DFT results

MoIr (Cmmm)
functional: PBEsol+SOC
calculated band gap E_g: 0.0 eV
experimental value: MoIr (Pmma): band gap = 0 eV (a metal, no gap)

Ir4Cd4AlB (C2/m), on the lattice of Ir4In4AlB
functional: BEEF-vdW
calculated band gap E_g: 0.0 eV

HBiS2 (C2/m)
functional: HSE06+D3(BJ)
calculated band gap E_g: 1.6 eV

Au3NbSeTe3 (R3m)
functional: LDA
calculated band gap E_g: 0.7 eV

ZnGePAs (Cc)
functional: GGA-PBEsol
calculated band gap E_g: 0.8 eV

RbCdIrI4Cl2 (C2)
functional: GGA-PBEsol
calculated band gap E_g: 1.6 eV

TiTeH2 (R-3m), on the lattice of HfTeH2
functional: rVV10
calculated band gap E_g: 0.0 eV

YPt2Ag3 (Imm2)
functional: HSE06
calculated band gap E_g: 0.0 eV

Ca2AlNbO6 (I4/m)
functional: GGA-PBEsol
calculated band gap E_g: 3.4 eV

zinc-blende AlN
functional: r2SCAN+D4
calculated band gap E_g: 3.9 eV
experimental value: band gap = 5.34 eV (zincblende)

HfCu2Al (P63/mmc)
functional: r2SCAN+D3(BJ)-ATM
calculated band gap E_g: 0.0 eV

Ca4Cl3FAt4 (I-42m)
functional: SCAN+rVV10
calculated band gap E_g: 3.6 eV